| Crystal | System | Theory | Remark | Q$_{Bader}$ of Mo (ground state) [e] | Final-state partial charge on Mo from Bader analysis, including the charge of the core hole [e] | Initial-state Mo 3d5/2 CLS range over like atoms (max − min) [eV] |
|---|---|---|---|---|---|---|
| bare Mo(110) | surface Mo atom (bonded to 10 Mo, and to Cl of the adsorbate; level with the adsorbate-free surface's top heavy atom; one of 5 alike) beside the adsorbed product of the step SiCl4 → SiCl3* + Cl*, coverage 0.89 per nm² | r²SCAN on r²SCAN+rVV10 geometries | the product may have lower forms | 0.12 | -0.30 | 0.08 |